- SnF4(s) in I4/mmm, etch reaction SnF4(s) + 4 HBr(g) → SnBr4(g) + 4 HF(g): RPBE//r2SCAN+rVV10 (remark: only r2SCAN+rVV10 has a lab check's verdict) energy of the overall reaction per atom removed -1.77 eV
- gas-phase formation of W(HCOO)Br4 and HBr from WBr5 and HCOOH by protonolysis: transition-state theory with Eckart tunneling on ωB97M-V//ωB97X-D3(BJ) (remark: this method missed its lab check on rates; strong spin-orbit coupling is left out) log10 of the per-collision reaction probability at 100 °C in the high-pressure limit -5.7, log10 of the per-collision reaction probability at 200 °C in the high-pressure limit -5.6, log10 of the per-collision reaction probability at 300 °C in the high-pressure limit -5.5, log10 of the per-collision reaction probability at 400 °C in the high-pressure limit -5.4
- a-In-Ga-O (cation ratio In:Ga = 1:5), Ga atom (bonded to 5 O; to 4 O without the defect; 3.97 Å from the defect) at interstitial H (charge -1; as a hydroxyl; nearest metals Ga at 2.2 Å, In at 2.6 Å, Ga at 2.8 Å, Ga at 2.8 Å and Ga at 3.1 Å): r2SCAN (remark: such values missed their lab check; a learned potential made the glass; metals trap two of the electrons, and in HSE06 such forms are almost never as stable as charge +1; includes a lasting rearrangement of the glass) ⁷¹Ga C_Q 10.1 MHz, quadrupolar asymmetry 0.87
- amorphous indium gallium zinc oxide with an atomic ratio of In:Ga:Zn = 3:2:1, O atom (bonded to 2 In and 1 Ga; 2.32 Å from the defect) at interstitial H (charge +1; as a hydroxyl; nearest metals In at 2.3 Å, In at 2.5 Å, In at 2.6 Å, Zn at 2.7 Å and In at 2.8 Å): r2SCAN (remark: such values missed their lab check; a learned potential made the glass) electric quadrupole coupling constant C_Q of the O-17 nucleus 5.54 MHz, quadrupolar asymmetry 0.17
- fluorinated monoclinic HfO2(-111) with a surface F density of 18.3 × 10¹⁴ cm⁻², surface F atom (bonded to 2 Hf; 0.3 Å below the adsorbate-free surface's top heavy atom; one of 2 alike) beside intact adsorbed MgCp2, coverage 0.76 per nm²: r2SCAN ΔSCF on r2SCAN+rVV10 geometries (remark: its lab check passed, but had no case like this; the surface is metastable, as it has a lower form; partly dissociated, with a bond stretched by over 18%; a bond of the surface opens) F 1s core-level binding energy (CLBE, from the surface's pre-adsorption vacuum level, aligned to one measured peak) 692.09 eV
- bare Si(100) in the p(2×2) buckled-dimer reconstruction, C atom (in C8H21N2Si; bonded to 3 C and N; C-C 1.52 to 1.53 Å, C-N 1.53 Å) of reacted SiH2(NHtBu)2 (split into C8H21N2Si (on Si) and H (on Si)), coverage 0.42 per nm²: r2SCAN on r2SCAN+rVV10 geometries (remark: other products may be lower) net Bader charge of the carbon atom in the ground state 0.31 e, Bader charge on core-ionised C, counting the hole's positive charge -0.76 e, adsorbate Bader electron gain in the core-hole state (overstates charge transfer) 0.34
- parallel bilayer ZnCl2 (CdI2 prototype) in the eclipsed AA stacking AbC AbC, sites lettered from the bottom, anions in capitals: optB86b-vdW (remark: not checked against measurements) vertical distance between the nearest atomic planes of adjacent layers 3.075 Å, wavenumber of the rigid-layer shear mode 17.3 cm⁻¹, rigid-layer LBM frequency 36.6 cm⁻¹
- short-circuited Mo(110)/Hf0.5Zr0.5O2(001)/Mo(110) capacitor with a polar Pca2_1 film, 8 cation planes thick, ordered alloy, bcc Mo strained to fit the film, abrupt single-domain model, polarization counted from cubic fluorite, with Zn in place of all the outermost cations and 1 O removed for each outermost cation at its top interface, polarized toward the top interface, planes counted from the interface that the polarization points away from: r2SCAN+rVV10 (remark: not checked against measurements; the film became distorted at an interface) PDOS of cation plane 1 at the Fermi level 0.087 per eV per cation, PDOS of cation plane 2 at the Fermi level 0.0051 per eV per cation, PDOS of cation plane 3 at the Fermi level 0.00025 per eV per cation, PDOS of cation plane 4 at the Fermi level 2.5e-05 per eV per cation, PDOS of cation plane 5 at the Fermi level 7.9e-05 per eV per cation, PDOS of cation plane 6 at the Fermi level 0.00095 per eV per cation
- reaction SiH3CH3* → CH3* + SiH3* on Ru/Si-terminated CsCl-type RuSi(110) precovered with 3.1 PF3 per nm², 0.97 nm² cell: r2SCAN+rVV10//rev-vdW-DF2 (remark: the same calculation in rev-vdW-DF2 missed its lab check on clean surfaces' barriers; the surface itself rearranges) reverse E_a relative to isolated adsorbed products 0.61 eV, E_TS − E(gas-phase reactant) -0.27 eV, E_TS(covered) − E_TS(clean), both relative to the gas phase 0.14 eV
- gaseous AsH3, name: arsine: binary-encounter-Bethe (BEB) theory on Hartree-Fock orbitals with an ωB97M-V threshold (remark: this method missed its lab check) peak electron-impact total ionization cross section (TICS) 5.26 Å²
- decomposition of chemisorbed or physisorbed SiF4 to surface-bound SiF3 and F on Co/Si-terminated CoSi2(110): optB88-vdW//rev-vdW-DF2 (remark: the same calculation in rev-vdW-DF2 missed its lab check) barrier height from the adsorbed reactant to the transition state 0.91 eV, E_TS − E(gas-phase reactant) 0.62 eV
- bare TiN(100), surface Ti atom (bonded to 5 N, and to N of the adsorbate; level with the adsorbate-free surface's top heavy atom; one of 3 alike) beside the adsorbed product of the step Ta(NtBu)(NEt2)3 → Ta(NtBu)(NEt2)2* + NEt2*, coverage 0.86 per nm²: PBEsol ΔSCF on r2SCAN+rVV10 geometries (remark: its lab check passed, but had no case like this; its calibration, in a metal, may not carry over; the product may have lower forms) Ti 2p3/2 core-level binding energy (CLBE, Fermi-level reference, aligned to one measured peak) 454.88 eV
- non-crystalline TiO2, reaction Ti-O + CH3OH → Ti-OCH3 + H-O of one molecule with one Ti-O bond, at one 1.84 Å bond picked for a low transition state, with the attacked Ti bonded to 6 O, and the leaving O to 2 Ti at an angle of 101° to the bond, at the transition state: r2SCAN+rVV10 (remark: a learned potential made the glass; other bonds change too) net atomic charge on the attacked Ti (Bader) 2.31 e, net Bader charge on the departing O -1.17 e, q_Bader(O of the molecule) -1.18 e, Bader charge on the transferred H atom 0.66 e
- HfZrO4 in Pc, Ga on Hf's site next to a vacancy of O, polar orthorhombic phase, Hf and Zr in alternate (001) planes, charge -2, spin 1/2, on the O site with 2 Hf and 1 Zr at a mean 2.11 Å, about C1 symmetry, nucleus: Zr with 7 O at 2.04 to 2.25 Å, 3.52 Å from the atom with the most spin: DD-PBE0 on HSE06 geometries (remark: not checked against measurements) ⁹¹Zr quadrupole coupling constant C_Q -19.5 MHz
- cubic Y2O3 in Ia-3, Ni on Y's site, on the Y site with 6 O neighbours at a mean 2.28 Å, net spin 0 μB at charge +1 and 1 μB at charge 0: DD-r2SCAN (remark: such values missed their lab check) vertical PL energy, conduction band electron captured by the defect at q = +1 4.29 eV, E_abs for electron photoemission to the conduction band from q = 0 (vertical) 6.41 eV
- RuO4 adsorbed on NH-precovered Ru(10-15) with 8.9 NH per nm², 1.35 nm² cell: optB88-vdW//rev-vdW-DF2 (remark: the same calculation in rev-vdW-DF2 missed its lab check on clean surfaces; the layer rearranges into a higher form than its reference, and a lower one may exist) adsorption energy, with more negative values meaning stronger binding -4.47 eV
- platinum silicide Pt2Si in I4/mmm, (110) slab, 16.7 Å slab, with a stepped cut in a cell of 5.58 × 5.96 Å: r2SCAN WF 5.12 eV [experimental value: Pt2Si (I4/mmm): work function = 5.6 eV]
- subsurface interstitial B under the Si-terminated NiSi2(111) surface, 2.0 B atoms/nm², most stable site up to 2.58 Å deep: rev-vdW-DF2 (remark: a host atom moved far off its site; metastable, as a structure with a displaced host atom lies lower) maximum host-atom displacement Δr_max 1.29 Å, E_strain(host) 2.38 eV
- decomposition of chemisorbed or physisorbed Al(C2H5)F to surface-bound Al(C2H5) and F on Al/Ru-terminated RuAl(110): r2SCAN+rVV10//rev-vdW-DF2 (remark: the same calculation in rev-vdW-DF2 missed its lab check; the slab's lower magnetic state isn't used; the top lies below the separated reactants or products) barrier height from the adsorbed reactant to the transition state 0.57 eV
- zinc-blende GaAs in F-43m, Tc on Ga's site, net spin 1 μB at charge +1 and 0 μB at charge 0: HISS (remark: such barriers missed their lab check, and real ones can be far lower) hole capture barrier E_b (classical, CCD, initial charge state q = 0) 0.06 eV, ΔE_b for h⁺ capture (Marcus), initial charge state 0 0.05 eV
- amorphous In2O3, In atom (bonded to 4 O; to 5 O without the defect; 2.43 Å from the defect) at an O vacancy (charge +2; the missing O was bonded to 3 In; nearest metals In at 2.3 Å, In at 2.4 Å, In at 3.3 Å, In at 3.4 Å and In at 4.0 Å): HSE06 on r2SCAN geometries (remark: such values missed their lab check, which had only other elements; a learned potential made the glass; includes a lasting rearrangement of the glass) C_Q (e²qQ/h) of ¹¹⁵In 137 MHz
- CH3CCH(ads) on NiAl(100) with Al termination: rev-vdW-DF2 smallest bond length between C of the adsorbate and Al of the surface 2.05 Å, longest C-H bond length in the adsorbate 1.11 Å, longest C–C bond in the adsorbed species 1.52 Å
- reaction HfCpNCl2* → HfCpNCl* + Cl* on Hf/N-terminated HfN(100): optB88-vdW//rev-vdW-DF2 (remark: this method puts whole depositions too far uphill) surface reaction energy ΔE, each adsorbate in its own cell -0.23 eV
- cation-codoped polar orthorhombic HfO2 containing Sr (3.12% of cation sites) and Nb (6.25% of cation sites), stress-free, one quasi-random Hf29Nb2SrO64 cell, single domain, axis 1 the long one and 3 along the polarization as counted from fluorite: r2SCAN+rVV10 (remark: not checked against measurements) piezoelectric coefficient e33 -1.42 C/m2, piezoelectric coefficient e31 -1.77 C/m2, piezoelectric coefficient e32 -1.51 C/m2, piezoelectric coefficient e15 -0.22 C/m2, piezoelectric coefficient e24 0.72 C/m2